DFT results

gaseous ZrMe2; PBE0-D3(BJ) (remark: a ground state's spin is unsure); d(Zr-C), centre to ligand: 2.177 angstrom; IAO partial charge of the central Zr atom: 0.72 e; QTAIM atomic charge q(Zr) at the central atom: 1.14 e